monoclinic W4S5Se3 [Pm], Pm order with 18% unlike pairs | optB88-vdW (remark: doubtful: it includes the strain energy of another functional's geometry) | energy relative to the Pm order with 25% unlike pairs: 2.416 meV/atom